{"compound": "Cs2TlAs", "space_group": "Amm2", "method": "GGA-PBEsol", "remark": "without LO-TO splitting", "highest Γ-point phonon frequency [1/cm]": 152}
{"compound": "monoclinic Ge3Si", "space_group": "P2_1/m", "method": "CHGNet 0.3.0 (machine-learned potential)", "remark": "without LO-TO splitting", "highest Γ-point phonon frequency [1/cm]": 415}